Computed values

| Compound | Space group | Case | Functional | e²qQ/h for ⁶⁹Ga [MHz] | Spin density integrated over the atom's Voronoi cell [electrons] |
|---|---|---|---|---|---|
| wurtzite GaN | P63mc | (B_Ga–Mn_Ga) defect complex, charge +1, spin 3/2, about C1 symmetry, nucleus: Ga with 4 N at 1.93 to 2.00 Å, 3.25 Å from the atom with the most spin | PBEsol on HSE06 geometries | 15.7 | 0.013 |